First-principles data

| compound | case | method | remark | result |
|---|---|---|---|---|
| In2O3 (Ia-3) with Se on 2.08% of the O sites (9.5×10²⁰ cm⁻³) | periodic array of neutral dopants, at the undoped r2SCAN lattice, no spin-orbit coupling | TASK on r2SCAN geometries | not checked against measurements | calculated first moment of the lowest in-gap impurity band above the VBM 0.24 eV; calculated E_min(IB) − E_VBM for the lowest in-gap impurity band 0.21 eV; calculated upper edge of the lowest in-gap impurity band above the VBM 0.26 eV; electron filling of the lowest impurity band in the bandgap 100 %; selenium share of the lowest impurity-derived band in the band gap 26 %; share of the lowest impurity band in the gap residing on Se's neighboring atoms 8 % |
| 4H-SiC (P63mc) with Zn on 2.78% of the C sites (1.3×10²¹ cm⁻³) | periodic array of neutral dopants, site beside 4 Si (hexagonal), at the undoped r2SCAN lattice, site symmetry 3m, no spin-orbit coupling | r2SCAN | not checked against measurements; another form is close in energy, and other methods may prefer it | calculated first moment of the lowest in-gap impurity band above the VBM 1.22 eV; calculated E_min(IB) − E_VBM for the lowest in-gap impurity band 1.05 eV; calculated upper edge of the lowest in-gap impurity band above the VBM 1.30 eV; electron filling of the lowest impurity band in the bandgap 100 %; zinc share of the lowest impurity-derived band in the band gap 29 %; share of the lowest impurity band in the gap residing on Zn's neighboring atoms 31 % |